{"compound": "GaTi2N MAX phase", "method": "r2SCAN+rVV10", "ΔEf [eV atom⁻¹]": -1.37}
{"compound": "A15 V3Ge", "measured": "C11 291.4 GPa (A15, single crystal, 298 K), C12 108.2 GPa (A15, single crystal, 298 K)", "method": "MS2", "orientation-averaged shear modulus G [GPa]": 68.0, "E (polycrystalline average) [GPa]": 183, "ν_iso": 0.346, "elastic tensor component C11 [GPa]": 327, "elastic tensor component C12 [GPa]": 133, "elastic tensor component C13 [GPa]": 133}